{"compound": "NbC on nitride planes Al·Al·Al·Al·Al·Al·Al·Al·Al·Al·Al·Al·Al on GaN at −2.2% strain, In in channel plane 2", "method": "GGA-PBEsol", "remark": "planes in order from the GaN", "carrier density per unit area [10¹²/cm²]": 23.5, "average barrier height [eV]": 2.10, "smallest buckling amplitude among the nitride planes [Å]": 0.59, "2DEG depth [Å]": 3.59, "subband spacing [eV]": 1.05}
{"compound": "Hf on nitride planes Al·Al·Al·Ga·Al·Al·Ga·Al·Al·Ga·Al·Al on GaN at −1% strain, In in channel plane 2", "method": "GGA-PBEsol", "remark": "planes in order from the GaN", "carrier density per unit area [10¹²/cm²]": 21.7, "average barrier height [eV]": 1.25, "smallest buckling amplitude among the nitride planes [Å]": 0.58, "2DEG depth [Å]": 3.58, "subband spacing [eV]": 0.938}
{"compound": "TaC on nitride planes Al·Al·Al·Al·Al·Al·Al·Al·Al·Al·Al·Al on GaN at +0% strain, In in channel plane 2", "method": "LDA", "remark": "planes in order from the GaN", "carrier density per unit area [10¹²/cm²]": 25.0, "average barrier height [eV]": 2.13, "smallest buckling amplitude among the nitride planes [Å]": 0.54, "2DEG depth [Å]": 3.44, "subband spacing [eV]": 0.846}
{"compound": "Sc on nitride planes Al·Al·Al·Al·Al·Al on GaN at +0% strain, In in channel plane 6", "method": "PBE", "remark": "planes in order from the GaN", "carrier density per unit area [10¹²/cm²]": 22.7, "average barrier height [eV]": 1.36, "smallest buckling amplitude among the nitride planes [Å]": 0.58, "2DEG depth [Å]": 11.9, "subband spacing [eV]": 0.691}
{"compound": "NbN on nitride planes Al·Al·Al·Al·Ga·Ga·Ga on GaN at +0% strain, In in channel plane 2", "method": "PBE", "remark": "planes in order from the GaN", "carrier density per unit area [10¹²/cm²]": 9.70, "average barrier height [eV]": 1.28, "smallest buckling amplitude among the nitride planes [Å]": 0.58, "2DEG depth [Å]": 3.91, "subband spacing [eV]": 0.785}
{"compound": "AlN/GaN gated with TiC (strain = +0.5%, barrier thickness = 11 ML, In in channel layer no. 4)", "method": "PBE", "remark": "planes in order from the GaN", "carrier density per unit area [10¹²/cm²]": 13.6, "average barrier height [eV]": 2.17, "smallest buckling amplitude among the nitride planes [Å]": 0.57, "2DEG depth [Å]": 7.96, "subband spacing [eV]": 0.949}
{"compound": "GaN channel strained by +0% with In in its plane 3, covered by nine aluminum nitride planes and then TiN", "method": "LDA", "remark": "planes in order from the GaN", "carrier density per unit area [10¹²/cm²]": 19.7, "average barrier height [eV]": 2.02, "smallest buckling amplitude among the nitride planes [Å]": 0.55, "2DEG depth [Å]": 5.48, "subband spacing [eV]": 0.964}
{"compound": "HfN on nitride planes Al·Al·Al·Al·Al·Al·Al·Al·Al·Al·Al·Ga·Ga on GaN at −1% strain, In in channel plane 3", "method": "LDA", "remark": "planes in order from the GaN", "carrier density per unit area [10¹²/cm²]": 39.1, "smallest buckling amplitude among the nitride planes [Å]": 0.55, "2DEG depth [Å]": 5.41, "subband spacing [eV]": 1.12}
{"compound": "−1.2%-strained GaN heterostructure with five AlN and then three GaN monolayers, a top layer of MoN and indium in plane 2 of the channel", "method": "GGA-PBEsol", "remark": "planes in order from the GaN", "carrier density per unit area [10¹²/cm²]": 14.9, "average barrier height [eV]": 1.37, "smallest buckling amplitude among the nitride planes [Å]": 0.58, "2DEG depth [Å]": 3.64, "subband spacing [eV]": 0.939}
{"compound": "(AlN)_7(GaN)_3 stack between GaN and Zr (ε = +0.5%, In in channel layer 4)", "method": "PBE", "remark": "planes in order from the GaN", "carrier density per unit area [10¹²/cm²]": 19.4, "average barrier height [eV]": 1.49, "smallest buckling amplitude among the nitride planes [Å]": 0.57, "2DEG depth [Å]": 7.89, "subband spacing [eV]": 0.956}